Simulation summary

At the PBEsol+DMFT level, a $\mathrm{Zr_{Y}}$ center in Y$_{2}$MnS$_{4}$ (space group I4$_{1}$/amd) (1 out of 8) shows a largest screened d-shell local moment in the paramagnetic phase of 4.779 Bohr magnetons and a max. d-shell μ$_{inst}$ of 4.803 Bohr magnetons. According to PBEsol+DMFT, a $\mathrm{Cu_{Si}}$ center (6-fold site) in benitoite-type BaSi$_{4}$O$_{9}$ (1 out of 8) has a largest screened d-shell local moment in the paramagnetic phase of 0.613 Bohr magnetons and a max. d-shell μ$_{inst}$ of 1.067 Bohr magnetons. According to PBEsol+DMFT, a $\mathrm{Bi_{Ta}}$ center in trirutile-type nickel tantalate (1 out of 8) has a largest screened d-shell local moment in the paramagnetic phase of 1.859 Bohr magnetons and a max. d-shell μ$_{inst}$ of 1.901 Bohr magnetons. According to PBEsol+DMFT, a $\mathrm{In_{Cr}}$ center (site 2 of 2) in TiCrN$_{2}$ (space group P$\bar{3}$m1) (1 out of 12) (remark: not the ground state) has a largest screened d-shell local moment in the paramagnetic phase of 2.950 Bohr magnetons and a max. d-shell μ$_{inst}$ of 3.164 Bohr magnetons. At the PBEsol+DMFT level, the (100) surface of HfFeP (space group Pnma) (9.3 Å film) shows a largest screened d-shell local moment in the paramagnetic phase of 0.262 Bohr magnetons, a max. d-shell μ$_{inst}$ of 1.732 Bohr magnetons and a m*/m$_{band}$ of 1.225. According to PBEsol+DMFT, MnSnSb$_{2}$O$_{8}$ (space group Cmmm) (remark: not the ground state) has a largest screened d-shell local moment in the paramagnetic phase of 4.805 Bohr magnetons and a max. d-shell μ$_{inst}$ of 4.825 Bohr magnetons. At the PBEsol+DMFT level, the (11$\bar{2}$0) corundum-type titanium sesquioxide surface (space group R$\bar{3}$c) (t$_{film}$ = 5.0 Å) shows a largest screened d-shell local moment in the paramagnetic phase of 0.383 Bohr magnetons, a max. d-shell μ$_{inst}$ of 1.383 Bohr magnetons and a m*/m$_{band}$ of 1.494. At the PBEsol+DMFT level, a $\mathrm{N_{O}}$ center (site 1 of 4) in MgNiP$_{2}$O$_{7}$ (space group C2) (1 out of 21) shows a largest screened d-shell local moment in the paramagnetic phase of 1.880 Bohr magnetons and a max. d-shell μ$_{inst}$ of 1.911 Bohr magnetons. According to PBEsol+DMFT, a $\mathrm{Sn_{Co}}$ center in B2 CoGa (space group Pm$\bar{3}$m) (1 out of 16) has a largest screened d-shell local moment in the paramagnetic phase of 0.320 Bohr magnetons and a max. d-shell μ$_{inst}$ of 1.404 Bohr magnetons. According to PBEsol+DMFT, a slab cut parallel to the (010) plane of chromium(III) oxide (Cr$_{2}$O$_{3}$) (≈8 Å thick, Cr → Mn substitution at the outermost Cr sites) has a largest screened d-shell local moment in the paramagnetic phase of 3.908 Bohr magnetons and a max. d-shell μ$_{inst}$ of 3.983 Bohr magnetons. At the PBEsol+DMFT level, a $\mathrm{Pt_{In}}$ center in Pd$_{3}$In (space group Pm$\bar{3}$m) (25% Pt doping) shows a largest screened d-shell local moment in the paramagnetic phase of 0.038 Bohr magnetons and a max. d-shell μ$_{inst}$ of 0.683 Bohr magnetons. At the PBEsol+DMFT level, a neutral $\mathrm{Vac_{Hf}}$ center (site 3 of 3) in Hf$_{6}$VC$_{7}$ (space group C2/m) (42-site supercell) shows a largest screened d-shell local moment in the paramagnetic phase of 0.095 Bohr magnetons and a max. d-shell μ$_{inst}$ of 1.702 Bohr magnetons.